Compound	Case	Functional	Remark	Result
amorphous InGaZnO4 of low density (4.75 g/cm³)	metal with a share of the trapped electrons at an O vacancy holding one H (charge -1; with two electrons trapped on metals)	LAK on r²SCAN geometries	such values missed their lab check; a learned potential made the glass; some sites may ionize in a larger cell; some sites aren't minima in HSE06; most sites are probably less stable than at charge +1	mean abs(C_Q) of ⁷¹Ga for 5 sites with Ga as that atom 24.5 MHz; ⁷¹Ga nuclear quadrupole coupling constant C_Q (smallest absolute value, 5 sites with Ga in that position) 10.0 MHz; maximum absolute ⁷¹Ga quadrupolar coupling constant C_Q among 5 sites where that atom is Ga 52.7 MHz; 1σ scatter in the magnitude of C_Q(⁷¹Ga) over 5 sites occupied by Ga 17.6 MHz
amorphous phase of In-Ga-Zn-O with 1:3:2 cation stoichiometry	nearest metal to an H on metal at an O vacancy holding one H (charge -1; with two electrons trapped on metals)	HSE06 on r²SCAN geometries	such values missed their lab check; a learned potential made the glass; some sites may ionize in a larger cell; some sites include a lasting rearrangement of the glass; most sites are probably less stable than at charge +1	mean abs(C_Q) of ⁷¹Ga for 10 sites with Ga as that atom 21.1 MHz; ⁷¹Ga nuclear quadrupole coupling constant C_Q (smallest absolute value, 10 sites with Ga in that position) 9.1 MHz; maximum absolute ⁷¹Ga quadrupolar coupling constant C_Q among 10 sites where that atom is Ga 30.4 MHz; 1σ scatter in the magnitude of C_Q(⁷¹Ga) over 10 sites occupied by Ga 7.5 MHz; size of the quadrupole coupling C_Q of ⁷¹Ga (mean over the 7 sites where it's bonded to 3 O and 1 H) 24.1 MHz; size of the quadrupole coupling C_Q of ⁷¹Ga (mean over the 3 sites where it's bonded to 4 O and 1 H) 14.3 MHz
amorphous In-Ga mixed oxide with a molar In-to-Ga ratio of 1:1	metal atom (of those within 4 Å) whose 1s level changes most at interstitial H (charge +1)	r2SCAN	such values missed their lab check; a learned potential made the glass; some sites include a lasting rearrangement of the glass	mean abs(C_Q) of ⁷¹Ga for 6 sites with Ga as that atom 16.8 MHz; ⁷¹Ga nuclear quadrupole coupling constant C_Q (smallest absolute value, 6 sites with Ga in that position) 7.1 MHz; maximum absolute ⁷¹Ga quadrupolar coupling constant C_Q among 6 sites where that atom is Ga 29.8 MHz; 1σ scatter in the magnitude of C_Q(⁷¹Ga) over 6 sites occupied by Ga 8.8 MHz
amorphous phase of In-Ga-Zn-O with 2:3:1 cation stoichiometry	nearest metal to an H on metal at interstitial H (charge -1)	HSE06 on r²SCAN geometries	such values missed their lab check; a learned potential made the glass; most sites include a lasting rearrangement of the glass; most sites probably have a lower form	mean abs(C_Q) of ⁷¹Ga for 4 sites with Ga as that atom 17.2 MHz; ⁷¹Ga nuclear quadrupole coupling constant C_Q (smallest absolute value, 4 sites with Ga in that position) 10.2 MHz; maximum absolute ⁷¹Ga quadrupolar coupling constant C_Q among 4 sites where that atom is Ga 26.9 MHz; 1σ scatter in the magnitude of C_Q(⁷¹Ga) over 4 sites occupied by Ga 7.5 MHz